According to DFT (LDA), the (010) face of La₄N₂O₃ [C2/m, no. 12] (film thickness 3.7 Å) (remark: doubtful: it includes the strain energy of another functional's geometry) has a surface energy of 0.96 J/m².

At the HISS level, the (110) face of Pd₈Cu [I4/mmm, no. 139] (film thickness 5.8 Å) (remark: doubtful: it includes the strain energy of another functional's geometry) shows a surface energy of 1.41 J/m².

According to r²SCAN+rVV10, the (101) face of SrNi₄Ga₂ [I4/mcm, no. 140] (film thickness 13.1 Å) has a work function of 3.46 eV.

According to hybrid DFT (HSE06), a fluorine substitutional on oxygen (next to 2 Al and 1 Pt) in PtAlO₄ [I4₁md, no. 109] (substituted fraction x = 1/16) has a substitution energy of -2.51 eV.

At the DFT (PBEsol) level, a neutral calcium vacancy (site 2 of 2) in Ca₃InN₃ [Cmcm, no. 63] (supercell size: 28 atoms, reference: pure elements) shows a formation energy of 5.92 eV.

According to PET-OMat-S (machine-learned potential), a lithium substitutional on silicon (site 2 of 2) in Pd₂Si [P31m, no. 157] (substituted fraction x = 1/9) has a substitution energy of 0.57 eV.

At the r²SCAN+rVV10 level, the (001) face of CaNiIn₂ [Cmcm, no. 63] (film thickness 11.3 Å) shows a work function of 4.21 eV.

At the MS-B86bl level, Cd substituting for Sn in Ca2SnO4 [Pbam] (1 in 4) (remark: doubtful: it includes the strain energy of another functional's geometry) shows a substitution energy of 4.95 eV.

According to MACE-MPA-0 (machine-learned potential), the (010) surface of Sc4CN [C2/m] (9.7 Å film) has a surface energy of 1.64 J/m².

At the r²SCAN+D4 level, Se substituting for P in InAl4PAs4 [Cm] (1 in 5) shows a calculated widest gap near the Fermi level of 1.700 eV and a calculated gap between filled and empty levels of 0.000 eV.

At the hybrid DFT (HSE06) level, the (110) surface of CsCl-type LuCd [Pm-3m] (15.3 Å film) shows a work function of 3.85 eV.

At the r²SCAN+D3(BJ) level, a carbon substitutional on boron (next to 2 As and 2 Sb) in B₅P₂As₂Sb [Imm2, no. 44] (substituted fraction x = 1/25) shows a calculated widest gap near the Fermi level of 0.709 eV and a calculated gap between filled and empty levels of 0.000 eV.

According to DFT (r2SCAN), Lu substituting for Sc (site 2 of 2) in Sc3S4 [Cmmm] (1 in 12) has a substitution energy of -0.18 eV.

At the PET-OMat-S (machine-learned potential) level, CaSnGeP2 [R3m] (remark: doubtful: it includes the strain energy of another functional's geometry) shows an energy of mixing from CaGe2P2 and CaSn2P2 in the R-3m structure of 6.378 meV/atom.

According to PBEsol+DMFT, Fe₂Pt₃Al [Cmmm, no. 65] has a largest lasting moment of a d shell in the paramagnet of 2.678 μB and a largest instantaneous moment of a d shell of 2.868 μB.

At the PET-OMat-S (machine-learned potential) level, a vanadium substitutional on tin in Ti₃Sn [Pm-3m, no. 221] (substituted fraction x = 1/8) shows a substitution energy of 1.32 eV.